Simulation summary

chemisorbed O atom on acac-modified Rh(111) (ligand density 1.3 nm⁻²), 1.57 nm² cell, acac: acetylacetonate; r²SCAN+rVV10//rev-vdW-DF2 (remark: the same calculation in rev-vdW-DF2 missed its lab check on clean surfaces; the slab's lower magnetic state isn't used; the clean surface's cell may differ in width); adsorption energy relative to that on the clean surface (positive = destabilized): 0.01 eV
COOH on EtCp-precovered Ru(0001) (1.9 EtCp/nm²), surface cell area 1.59 nm²; RPBE//rev-vdW-DF2 (remark: the same calculation in rev-vdW-DF2 missed its lab check on clean surfaces; the clean surface's cell may differ in width); adsorption energy relative to that on the clean surface (positive = destabilized): 0.29 eV
HCl adsorbed on Ir(111) with an I precoverage of 5.8 nm⁻², surface cell area 1.03 nm²; optB88-vdW//rev-vdW-DF2 (remark: the same calculation in rev-vdW-DF2 missed its lab check on clean surfaces; it binds differently on the clean surface); adsorption energy relative to that on the clean surface (positive = destabilized): -0.23 eV
MoOCl<sub>3</sub> adsorbed on Mo(110) with an O precoverage of 5.3 nm⁻², surface cell area 1.12 nm²; RPBE//rev-vdW-DF2 (remark: the same calculation in rev-vdW-DF2 missed its lab check on clean surfaces; it may split as it lands; an adsorbed state may be short-lived); adsorption energy relative to that on the clean surface (positive = destabilized): 1.15 eV
PF3 adsorbed on Al/Ni-terminated NiAl(110) precovered with 4.9 Al(CH3) per nm², 1.64 nm² cell; rev-vdW-DF2 (remark: this method missed its lab check on clean surfaces; the clean surface's cell may differ in width); adsorption energy relative to that on the clean surface (positive = destabilized): -0.07 eV
MoF_ad on the Si termination of tetragonal MoSi<sub>2</sub>(112) already bearing F adatoms at an areal density of 12.1 nm⁻², surface cell area 1.24 nm²; RPBE//rev-vdW-DF2 (remark: the same calculation in rev-vdW-DF2 missed its lab check on clean surfaces; the surface itself rearranges; an adsorbed state may be short-lived; may include a further rebuilding of the surface); adsorption energy relative to that on the clean surface (positive = destabilized): 1.04 eV
Ti(cyclo[CCHCHCHCH]) adsorbed on Si-terminated C54-TiSi2(111) precovered with 2.2 Ti(Cp) per nm², surface cell area 1.82 nm²; rev-vdW-DF2 (remark: this method missed its lab check on clean surfaces; the clean surface's cell may differ in width); adsorption energy relative to that on the clean surface (positive = destabilized): 0.76 eV